Computed values

- Co6AlSi in P4/mmm: r2SCAN elastic constant C11 382 GPa, elastic constant C12 77.5 GPa, elastic constant C13 166 GPa, elastic constant C33 288 GPa, elastic constant C44 150 GPa, elastic constant C66 61.1 GPa
- Sr2Pt3CuAl4 in #115: r2SCAN interband ε2 at 0.5 eV 87, interband ε2 at 0.75 eV 59, interband ε2 at 1 eV 41, interband ε2 at 1.25 eV 30, interband ε2 at 1.5 eV 19, interband ε2 at 2 eV 14
- Ca3YV4O12 in #6: r²SCAN+U elastic constant C11 318 GPa, elastic constant C12 119 GPa, elastic constant C13 150 GPa, elastic constant C22 329 GPa, elastic constant C23 122 GPa, elastic constant C33 318 GPa
- La5Ru19P12 in #189: r2SCAN bulk modulus 207 GPa